gas-phase dissociative ionization e⁻ + In(allyl)Me → InMe⁺ + allyl + 2 e⁻ by B2GP-PLYP-D3(BJ)//ωB97X-D3(BJ) (remark: not checked against measurements) → thermochemical threshold at 0 K 7.84 eV
amorphous InGaZnO4 (a-InGaZnO4), In atom (bonded to 6 O; 3.79 Å from the defect) at an O vacancy holding one H (charge +1; as H on metal; the missing O was bonded to 3 In and 1 Ga; nearest metals Ga at 1.9 Å, In at 2.2 Å, In at 2.4 Å, In at 2.6 Å and Ga at 3.6 Å) by HSE06 on r²SCAN geometries (remark: such values missed their lab check, which had only other elements; a learned potential made the glass) → QCC C_Q for In-115 175 MHz
amorphous Al2O3 with 7.2 OH/nm², MoCl5 adsorbed on a full inhibitor layer of HCOOH (bound by HCOOH + OH* → CHO2* + H2O; 4.5 per nm²), less one molecule per cell,, 1.11 nm² cell by optB88-vdW//r²SCAN+rVV10 (remark: not checked against measurements; one patch of a glass that a learned potential made; the slab has a lower form) → adsorption energy of the intact molecule, negative when bound -1.56 eV
P42/nmc tetragonal ZrO2, Sc on 6.25% of cation sites, compensating O vacancies on 1.56% of O sites, clamped to the polar phase's (111) plane at +3% biaxial strain, in its own lowest orientation, one quasi-random Zr30Sc2O63 cell by PBEsol (remark: not checked against measurements; the tetragonal cell is distorted, and is tetragonal only on average) → mean electronic dielectric constant 5.39
gas-phase reaction B(NEt2)3 + H2O → B(NEt2)2(OH) + HNEt2 by PBE0-D3(BJ) (remark: not checked against measurements) → ΔH_rxn at 298 K -30.1 kJ mol⁻¹, molar reaction entropy Δ_rS_m at 298 K and 1 bar 53 J/(mol K)
MoOI4 adsorbed on Si-terminated Mo5Si3(110) by RPBE//rev-vdW-DF2 (remark: the same calculation in rev-vdW-DF2 missed its lab check on binding energies; some starts fell apart, so it may be short-lived) → adsorption Gibbs free energy ΔG_ads(T, p) at T = 200 °C and p = 10 Pa, harmonic approximation -0.81 eV, adsorption Gibbs free energy ΔG_ads(T, p) at T = 300 °C and p = 10 Pa, harmonic approximation -0.50 eV, adsorption Gibbs free energy ΔG_ads(T, p) at T = 400 °C and p = 10 Pa, harmonic approximation -0.19 eV
hydroxylated wurtzite ZnO(0001), with 5.6 bridging OH per nm², C atom (in C5H7O2; bonded to H and 2 C) of reacted acetylacetone (enol) (split into C5H7O2 (on Zn) and H (on O)), coverage 0.92 per nm² by PBEsol ΔSCF on r²SCAN+rVV10 geometries (remark: the slab has an unscreened polarization field; the slab's own field lowers the top's lines by roughly 0.2 eV against the substrate's; other products may be lower) → C 1s binding energy (referenced to the vacuum level of the adsorbate-free surface, calibrated to one measured line) 287.89 eV
gas-phase protolysis Si(CH3)3(N(CH3)2) + HI → SiI(CH3)2(N(CH3)2) + CH4 by r²SCAN-D4//ωB97X-D3(BJ) → ΔrH(298 K) -111.7 kJ mol⁻¹
Ru_W substitutional defect in amorphous WN, mean over sites by r2SCAN (remark: not checked against measurements; a learned potential made the glass; some hops differ from the host atom's; sites were chosen for an easy hop of the host's atom) → attractive interaction energy with a neighbouring W vacancy (negative if repulsive) -0.23 eV, ΔQ relative to W self-diffusion (ΔEm − Eb, vacancy mechanism, Eb > 0 for attraction) -0.26 eV
H-covered Si(100)-(2×1) at 1 ML (one H per dimer atom), reaction Si-H* + SiMe3(NMe2) → Si-SiMe3* + HNMe2 (ligand exchange on a hydrogen-ended surface), 1.18 nm² cell by HSE06-D3(BJ)//r²SCAN+rVV10 (remark: not checked against measurements) → adsorption energy of the reactant before it reacts (negative values mean binding) -0.56 eV, reaction energy from separated reactants to separated products -0.16 eV, reaction energy ΔE, separated reactants → adsorbed products (before desorption) -0.49 eV, E_des of the gaseous product 0.33 eV
a (001) superlattice of anatase TiO2 and GeO2, 3 and 1 cation planes in turn, stress-free, space group P-4m2 by DD-PBE0 on r²SCAN+rVV10 geometries (remark: not checked against measurements) → calculated bandgap 3.55 eV
Mn(CO)3 + H⁻ channel of DEA to gaseous MnH(CO)3 by B2GP-PLYP-D3(BJ)//ωB97X-D3(BJ) (remark: not checked against measurements; a ground state's spin is unsure; spin-contaminated) → thermochemical threshold at 0 K 2.15 eV
the reaction N2H4* → NH2NH* + H* on Rh(111) precovered with 2.0 CH2CHCH2 per nm², 1.01 nm² cell by optB88-vdW//rev-vdW-DF2 (remark: the same calculation in rev-vdW-DF2 missed its lab check on clean surfaces' barriers) → energy barrier for the surface reaction from the adsorbed initial state 0.77 eV, reverse activation barrier from the separately adsorbed products 1.14 eV, transition-state energy relative to that on the clean surface, both referenced to the gas phase 0.22 eV
isolated neutral Ca–Tc atom pair, lowest electronic state found, the interaction energy over the bare nuclei's repulsion by scalar-relativistic r²SCAN (remark: not checked against measurements; r2SCAN's free Tc atom has a configuration that isn't the lowest in CCSD(T)) → Coulomb screening function at an internuclear distance of 0.9 Å 0.0133, Coulomb screening function at an internuclear distance of 1 Å 0.00911, Coulomb screening function at an internuclear distance of 1.1 Å 0.00631, Coulomb screening function at an internuclear distance of 1.2 Å 0.00435, Coulomb screening function at an internuclear distance of 1.3 Å 0.00291, Coulomb screening function at an internuclear distance of 1.4 Å 0.00188
4H-SiC(0001), with one H on each top Si atom, after adsorbing 12.2 H per nm², 0.98 nm² cell by r²SCAN+rVV10 (remark: a rebuilt layer, which a real surface needn't reach; from a provisional projection; on the hexagonally stacked one of this polytype's two terraces) → back-bond strength as mean ICOHP before modification, C–Si bonds that stay intact at surface C bonding to 1 added H -7.08 eV, final-state average ICOHP of the unbroken back bonds to Si of surface C atoms having 1 added H neighbors -7.23 eV
alpha-quartz silicon(IV) oxide (No. 154), aluminum–carbon complex (Al_Si–C_O), charge +1 by r2SCAN → avg. Bader charge (2 Si sites, 3.4 Å from defect center) 3.22 e, Bader atomic charge at a single O site (distance to defect centre: 3.4 Å) -1.60 e, Bader atomic charge at a single O site (distance to defect centre: 3.6 Å) -1.62 e, Bader atomic charge at a single O site (distance to defect centre: 3.8 Å) -1.61 e, Bader atomic charge at a single O site (distance to defect centre: 3.9 Å) -1.61 e, Bader atomic charge at a single Si site (distance to defect centre: 3.9 Å) 3.22 e
Ru(C6H6)(chd) adsorbed on Ru(0001) precovered with 3.8 NH per nm², 1.59 nm² cell, chd: 1,3-cyclohexadiene by RPBE//rev-vdW-DF2 (remark: the same calculation in rev-vdW-DF2 missed its lab check on clean surfaces) → adsorption energy ΔE_ads (exothermic negative) 0.91 eV, ΔE_ads relative to the clean surface (positive = weaker adsorption) 0.71 eV
gallium zinc oxide (amorphous, 5 Ga per 1 Zn), O atom (neighbours Ga at 1.87 Å (which has 4 O), Ga at 1.88 Å (4 O), Ga at 1.89 Å (4 O); 2.96 Å from the defect) at an O vacancy holding one H (charge 0; as H on metal; the missing O was bonded to 2 Ga and 1 Zn; nearest metals Ga at 1.8 Å, Zn at 2.0 Å, Ga at 2.2 Å, Ga at 2.6 Å and Ga at 2.8 Å) by HSE06 on r²SCAN geometries (remark: not checked against measurements; a learned potential made the glass; this form is never the stable one in HSE06) → isotropic ¹⁷O hyperfine constant a_iso -97.0 MHz, ¹⁷O hyperfine coupling Axx (smallest-magnitude principal value) -90.0 MHz, intermediate-magnitude principal value of the ¹⁷O hyperfine tensor -90.0 MHz, principal ¹⁷O HFCC (largest in magnitude) -111 MHz
the reaction SiH* → H* + Si* on Si-terminated hexagonal MoSi2(10-11) by optB88-vdW//rev-vdW-DF2 (remark: the same calculation in rev-vdW-DF2 missed its lab check) → energy barrier for the surface reaction from the adsorbed initial state 0.62 eV
non-crystalline In–Ga–Zn oxide with [In]:[Ga]:[Zn] = 1:1:2, Ga atom (bonded to 4 O; 3.88 Å from the defect) at an O vacancy holding two H (charge 0; as two H on metals; the missing O was bonded to 2 In and 2 Zn; nearest metals Zn at 1.8 Å, In at 2.2 Å, In at 2.4 Å, Zn at 3.0 Å and Ga at 3.4 Å) by LAK on r²SCAN geometries (remark: such values missed their lab check; a learned potential made the glass) → ⁷¹Ga quadrupole coupling constant (C_Q) 21.4 MHz
SiClOCH(CH2N(CH3)2)(CH3)/Si-terminated NiSi2(111) by rev-vdW-DF2 → r(C–O) within the adsorbate 1.49 Å, r(O–Si) within the adsorbate 1.84 Å, r(Si–Cl) within the adsorbate 2.14 Å
an intermediate of the gas-phase ligand exchange RhCl(CO)2 + BH3 → RhH(CO)2 + BH2Cl, singlet, with both the old and the new bonds by PBE0-D3(BJ)//ωB97X-D3(BJ) (remark: not checked against measurements) → ΔH(298 K) relative to separated reactants -185.1 kJ mol⁻¹
monoclinic hafnium(IV) oxide, oxygen-site selenium (Se_O), on the O site with 4 Hf neighbours at a mean 2.20 Å, net spin 0 μB at charge +4 and 1 μB at charge +3, in a metastable form at charge +3 by r2SCAN (remark: it has rearranged away from the named sites; one charge is never the lowest (negative U); this method missed its lab check) → E(+4/+3) - E_VBM 1.72 eV, E_CBM - E(+4/+3) 2.86 eV
monoclinic zirconium(IV) oxide (No. 14), chlorine–hydrogen complex (Cl_O–H_i), charge +2, at a 3-fold site of O, C1 symmetry, local vibrational mode: the 2nd highest of 2, a bend or wag of H across its bond to O by HSE06 at r²SCAN's lattice → ω_harm 918 cm-1
W segregated at the Σ5 (310)[001] symmetric tilt grain boundary in fcc Cu, one solute atom per 0.81 nm² by RPBE (remark: the same calculation in r2SCAN missed its lab check) → lowest segregation energy, referenced to a substitutional site in bulk Cu (negative values favour segregation) -0.45 eV
bare W(110), full inhibitor layer of aniline (bound by aniline → C6H6N* + ½ H2), 1.48 nm² cell, 2.0 molecules per nm² by r²SCAN+rVV10 (remark: the full layer's count is a toss-up) → widest pinhole diameter upon removal of the most weakly adsorbed molecule 6.2 Å, van der Waals footprint of the molecules as a fraction of the surface area 0.75, largest pinhole diameter 3.5 Å, mean top-atom height of the adsorbed molecules above the surface 2.9 Å
aqueous [TiO(C2H2O4)(H2O)4]²⁺ ion, distorted octahedral, singlet, ligand bound by 1 carboxyl O, protonated at carboxyl O ×2; ligand, in any protonation state: oxalate by B3LYP-D4/C-PCM with no outer waters → d(O–H) of the most positively charged hydrogen 0.973 Å, zero-point energy correction 401.2 kJ mol⁻¹, number of atoms directly bonded to the titanium atom 6
a free-standing (112) film of 6 cation layers cut from anatase (I41/amd) TiO2, bare by one-shot HSE06 on r²SCAN+rVV10 orbitals and geometries (remark: not checked against measurements; one-shot gaps come out too wide in this compound; the k-mesh can miss a band edge) → EA (bulk band edge, mean of both faces) 4.81 eV
the aqueous cleavage of the Si-O bond of Si(OH)3-OSiH3 (a cluster model of SiO2) by water (helped by H2PO4⁻), 3 further explicit waters, etchant at 1 mol/L, an alternative to the lowest path found, associative path by PBE0-D3(BJ)/SMD//B3LYP-D4 (remark: this method missed its lab check) → Gibbs free energy barrier at 25 °C (largest rise from the reactants or any preceding minimum) 68.1 kJ mol⁻¹
oxygen ad-atom on a free-standing InSe sheet one layer thick by HSE06 (remark: the same atoms are lower as another defect; such sites, shapes and spins missed their lab check) → height of the O atom above the outermost atomic plane (q = +1) 0.31 Å, QB(O) at q = +1 -1.13 e, total spin magnetization for charge state 0 0.0 μB, minimum O–Se distance for defect charge 0 1.74 Å, height of the O atom above the outermost atomic plane (q = 0) 0.34 Å, QB(O) at q = 0 -1.13 e
Os2Al3-type Ru2Al3(110) with one O adatom per surface cell, 155 Å² surface cell by LAK + Boltzmann transport (remark: the same calculation in r2SCAN missed its lab check on pure metals) → 1 − p, with p the Fuchs specularity parameter (0 for specular reflection) 0.759, direction-averaged (ρ − ρ_bulk)·d per surface of a thick film 38.95 μΩ cm nm, (ρ − ρ_bulk)·d per surface of a thick film, current parallel to [1-10] 24.34 μΩ cm nm, (ρ − ρ_bulk)·d per surface of a thick film, current parallel to [001] 53.55 μΩ cm nm, cross section for diffuse scattering per defect 54.7 Å², defect-induced increase in the resistivity-thickness product, scaled to a defect density of 1 nm⁻² 28.07 μΩ cm nm
amorphous In-Ga-Zn oxide (In:Ga:Zn = 2:2:1), Ga atom (bonded to 5 O; 2.50 Å from the defect) at interstitial H (charge +1; as a hydroxyl; nearest metals Ga at 2.3 Å, Ga at 2.5 Å, Ga at 2.6 Å, In at 2.7 Å and In at 3.5 Å) by r2SCAN (remark: not checked against measurements; a learned potential made the glass; includes a lasting rearrangement of the glass; without the cell's charged background, about 0.2 eV higher per unit of positive charge; with the core hole its sign may differ) → initial-state Ga 1s binding energy relative to the average for gallium in the defect-free film -0.12 eV, defect-induced initial-state shift in the Ga 1s binding energy of the same atom 0.12 eV